First-principles data

Within HSE06, TcP4 (P-1) is found to have a theoretical band gap of 0.87 eV.
RbYSe2 (R-3m) was studied in HSE06, where its theoretical band gap equals 2.78 eV.
Within HSE06, Ca2(CN2)Te (No. 10) is found to have a theoretical band gap of 2.04 eV.
MgFeO2(OH) (No. 156) was studied in r2SCAN+rVV10, where its theoretical band gap equals 1.62 eV.